Simulation summary

## Na2CeCdO4 (space group P2/m)
DFT (r2SCAN) results
conduction-band effective mass: 26.00 m_0

## rhombohedral LiRh(CO3)2 (space group #148)
DFT (r2SCAN) results
principal component of the electric field gradient at the carbon site: 2.71 ×10²¹ V/m²
asymmetry parameter of the electric field gradient at C: 0.00
principal component of the electric field gradient at the oxygen site: 12.4 ×10²¹ V/m²
asymmetry parameter of the electric field gradient at O: 0.86
size of the O NMR quadrupolar coupling CQ: 7.70 MHz
highest NQR transition frequency for O: 2.08 MHz

## triclinic C25H28N2O12S2 (space group #1)
r2SCAN+rVV10 results
N 2p electron count per atom (filled states): 3.9
nitrogen 2p band centre (filled states only, valence band top at zero): -4.78 eV
S 3p electron count per atom (filled states): 1.5
sulfur 3p band centre (filled states only, valence band top at zero): -7.17 eV

## tetragonal Sc-Ti-Sn compound ScTiSn (space group #129)
DFT (r2SCAN) results
average Bader volume per Sc atom: 13.0 Å³
average Bader volume per Ti atom: 15.7 Å³
average Bader volume per Sn atom: 36.2 Å³

## tetragonal Mn-Co-Ru compound Mn5Co4Ru (space group #123)
DFT (r2SCAN) results
optical dielectric constant (real part, 633 nm): 7.3
ε2 at 633 nm: 17

## tetragonal strontium iron ruthenium oxide (Sr3Fe2RuO9) (space group #123)
r2SCAN+U results
average Bader volume per Sr atom: 15.6 Å³
average Bader volume per Fe atom: 7.0 Å³
average Bader volume per Ru atom: 9.4 Å³
average Bader volume per O atom: 12.1 Å³

## tetragonal strontium gold arsenide (Sr8AuAs5) (space group #82)
r2SCAN+rVV10 results
C11: 84.1 GPa
C12: 15.2 GPa
C13: 17.2 GPa
C33: 87.3 GPa
C44: 20.7 GPa
C66: 17.5 GPa

## Cs2YCd3F12 (space group R-3m)
DFT (r2SCAN) results
ωp: 1.12 eV
rms band velocity at the Fermi level: 1.90 ×10⁵ m/s
ρ0λ product: 77.5 ×10⁻¹⁶ Ω m²
minimum plasma energy ħω_p: 0.14 eV
plasma frequency along the direction where it is highest: 1.37 eV
product of bulk resistivity and mean free path (ρ0λ) along the optimal axis: 52.2 ×10⁻¹⁶ Ω m²

## rhombohedral scandium indium carbide (Sc2InC) (space group #166)
DFT (r2SCAN) results
reflectivity at 450 nm: 46 %
reflectivity at 550 nm: 47 %
reflectivity at 633 nm: 48 %
reflectivity at 650 nm: 49 %

## rhombohedral Mg-Ag-Bi compound Mg4Ag3Bi (space group #166)
DFT (r2SCAN) results
average Bader charge of Mg: 1.54 e
average Bader charge of Ag: -1.47 e
average Bader charge of Bi: -1.75 e

## tetragonal lanthanum platinum zinc silicide (La2Pt3ZnSi4) (space group #115)
DFT (r2SCAN) results
calculated band-gap energy (incl. SOC): 0.00 eV

## tetragonal zirconium titanium indium carbide (Zr2TiInC) (space group #123)
DFT (r2SCAN) results
unscreened Drude ħω_p: 2.91 eV
lowest bare plasma energy over all polarisations: 2.85 eV
energy of the lowest-lying plasmon: 15.91 eV
solar energy absorption of an opaque layer: 52 %
visible light transmission (VLT) through a 10 nm film: 20 %
energy width ΔE of the hyperbolic window: 0.00 eV

## monoclinic radium lanthanum bromide (RaLaBr5) (space group #15)
r2SCAN+rVV10 results
density of states effective mass for electrons: 36 m_0
conduction-band effective DOS at 300 K: 5.5e+21 per cm³
gap to the next-higher conduction band: 0.00 eV
valence-band hole effective mass: 1.3 m_0
density-of-states mass md* for holes: 1.3 m_0
effective DOS Nv (T = 300 K): 3.6e+19 per cm³

## SrMnC (space group P4/nmm)
r2SCAN+rVV10 results
principal component of the electric field gradient at the strontium site: -9.71 ×10²¹ V/m²
asymmetry parameter of the electric field gradient at Sr: 0.00
size of the Sr NMR quadrupolar coupling CQ: 71.6 MHz
highest NQR transition frequency for Sr: 11.9 MHz
principal component of the electric field gradient at the manganese site: 5.47 ×10²¹ V/m²
asymmetry parameter of the electric field gradient at Mn: 0.00

## triclinic indium chromium fluoride (In2CrF6) (space group #2)
hybrid DFT (HSE06) results
calculated energy gap: 2.84 eV

## TaMo6 (space group I4/mmm)
DFT (r2SCAN) results
calculated band-gap energy (incl. SOC): 0.00 eV

## tetragonal Ta-Nb-In compound TaNbIn (space group #107)
DFT (r2SCAN) results
N(EF) including spin-orbit coupling: 0.67 per eV per atom

## monoclinic strontium manganese neptunium oxide (Sr2MnNpO6) (space group #14)
hybrid DFT (HSE06) results
calculated energy gap: 2.27 eV

## triclinic C14H17N3O4S (space group #2)
r2SCAN+rVV10 results
mean atomic volume: 9.2 Å³ per atom

## Ag3In3SnS8 (space group R-3m)
DFT (r2SCAN) results
Ag 4d electron count per atom (filled states): 9.8
silver 4d band centre (filled states only, valence band top at zero): -3.09 eV
In 5s electron count per atom (filled states): 0.9
indium 5s band centre (filled states only, valence band top at zero): -6.15 eV
In 5p electron count per atom (filled states): 1.5
Sn 5s electron count per atom (filled states): 1.2

## orthorhombic Hf-Mo-Zn compound Hf3MoZn2 (space group #65)
DFT (r2SCAN) results
lightness in the CIE L*a*b* color space: 76
CIELAB red-green coordinate a*: 1
CIE b*: -3
chroma C*: 3

## monoclinic iron tantalum oxide (Fe2Ta2O7) (space group #12)
r2SCAN+U results
critical temperature for antiferromagnetic order: 6.2 K
T_MFA: 12 K
ΘCW: -10 K
magnon energy bandwidth: 2.0 meV
speed of the fastest magnons: 0.67 km s⁻¹
slowest spin-wave velocity vsw: 0.20 km s⁻¹

## FeNiPtCu (space group I-4m2)
DFT (r2SCAN) results
magnetisation μ0M: 0.98 T
Fermi-level spin polarization: -44 %

## tetragonal NaCuTe2Se4 (space group #121)
hybrid DFT (HSE06) results
calculated energy gap: 0.00 eV

## cotunnite-type thorium(IV) oxide
hybrid DFT (HSE06) results
calculated energy gap: 5.04 eV
expt.: ThO2 (Fm-3m): optical gap = 6.0 eV (approximate value)

## orthorhombic nickel bismuth arsenide (Ni2BiAs) (space group #57)
DFT (r2SCAN) results
Ni 3d electron count per atom (filled states): 8.9
normalized first moment of the occupied Ni 3d projected density of states about EF: -2.07 eV
Bi 6s electron count per atom (filled states): 1.9
normalized first moment of the occupied Bi 6s projected density of states about EF: -11.24 eV
Bi 6p electron count per atom (filled states): 3.3
normalized first moment of the occupied Bi 6p projected density of states about EF: -3.72 eV

## monoclinic HfZrTiNi4As4 (space group #6)
DFT (r2SCAN) results
C46: 3.8 GPa

## LaPd4Zn8 (space group I4/mmm)
DFT (r2SCAN) results
size of the Pd NMR quadrupolar coupling CQ: 116 MHz
highest NQR transition frequency for Pd: 34.6 MHz

## monoclinic erbium cobalt silicide (Er3CoSi3) (space group #12)
DFT (r2SCAN) results
Er 5d electron count per atom (filled states): 2.2
normalized first moment of the occupied Er 5d projected density of states about EF: -2.43 eV
Co 3d electron count per atom (filled states): 7.9
normalized first moment of the occupied Co 3d projected density of states about EF: -1.97 eV
Si 3p electron count per atom (filled states): 3.0
normalized first moment of the occupied Si 3p projected density of states about EF: -3.01 eV

## monoclinic strontium yttrium cobalt oxide (SrYCoO4) (space group #5)
hybrid DFT (HSE06) results
calculated energy gap: 3.02 eV

## cubic lanthanum ruthenium carbide (La11Ru12C18) (space group #217)
DFT (r2SCAN) results
first-neighbor distance r(C–C): 1.44 Å
nearest-neighbour Ru–C distance: 1.92 Å
nearest-neighbour La–C distance: 2.78 Å
nearest-neighbour La–Ru distance: 3.11 Å

## monoclinic calcium manganese aluminum oxide (Ca4Mn3AlO10) (space group #6)
r2SCAN+U results
ΔE_hull: 68 meV per atom
density: 3.93 g/cm^3